First-principles data

compound  case  functional  shortest bond from adsorbate C to surface Rh [Å]  shortest bond from adsorbate N to surface Rh [Å]  largest change in C-N bond length on adsorption [Å]  largest change in C-C bond length on adsorption [Å]  largest change in N-H bond length on adsorption [Å]
pyrrole adsorbed on bare Rh(111)  coverage 1.01 × 10¹⁴ cm⁻², molecular state  r²SCAN+rVV10  2.10  2.12  0.086  0.056  0.012